r²SCAN ΔSCF on HSE06 geometries predicts that a Hf atom (bonded to 6 O at 2.02 to 2.27 Å and 1 F at 2.19 Å; bonded to the added F; 2.2 Å into the amorphous HfO2 from the interface) at an O vacancy with added 2 F (charge +2; 0.9 Å into the amorphous HfO2 from the interface) in a stack of amorphous InGaZnO₄ capped with amorphous HfO₂ (remark: atoms' shifts narrowly missed their lab check; one small model of the interface; includes a wider rearrangement of the stack; atoms move off their sites; the frozen core made Hf's shifts 21% too large in test molecules) has a Hf 4f binding energy shift with respect to the same atom without the defect of 0.26 eV.